Sc6SiAs2Se3 (space group C2/m), Va_As (q = 0), 36-atom simulation cell by DFT-HSE06 -> density of states within about 0.4 eV of the Fermi level 0.302 states/eV per atom
Mn5Co2 (space group C2/c) by WC -> density of states within about 0.4 eV of the Fermi level 1.163 states/eV per atom
CoNiIn12 (space group I4/mmm) by DFT-r2SCAN -> formation energy 0.03 eV/atom
Sr3InO (space group Pmma) by r²SCAN+D3(BJ) -> density of states within about 0.4 eV of the Fermi level 0.504 states/eV per atom
rhombohedral Al4C3, Se_C (5-fold site), sublattice concentration 1/27 by DFT-PBEsol -> substitution energy 2.51 eV
LaPo (space group Fm-3m) by DFT (LDA) -> density of states within about 0.4 eV of the Fermi level 0.848 states/eV per atom
tetra-auricupride (AuCu), Sn_Au, sublattice concentration 1/16 by DFT-r2SCAN (remark: doubtful: two programs disagree under PBEsol) -> substitution energy 0.38 eV
D03 Fe3Ge, Sn_Fe (next to 4 Fe and 4 Ge), sublattice concentration 1/24 by r²SCAN+rVV10 -> density of states within about 0.4 eV of the Fermi level 0.600 states/eV per atom, spin polarisation near the Fermi level -43.59 %, net spin moment of the cell 56.3 μB, largest spin moment on one atom 2.838 μB
MnRu2As (space group Fm-3m), (110) surface, 8.4 Å film by DFT-r2SCAN -> density of states within about 0.2 eV of the Fermi level 0.561 states/eV per atom, spin polarisation near the Fermi level 36.83 %, largest spin moment on one atom 4.042 μB
Nb2Rh3Ni3 (space group Pmmm), Ni_Rh (q = 0) (site 1 of 3), 32-atom supercell, elemental reference states by DFT-PBEsol -> formation energy 0.42 eV
Ta2WSnS8 (space group P1), Se_S (site 4 of 8), sublattice concentration 1/16 by r²SCAN+rVV10 (remark: doubtful: it includes the strain energy of another functional's geometry) -> substitution energy 0.41 eV
K2CuSb (space group Cmcm) by DFT-PBEsol -> volume 31.5 Å³/atom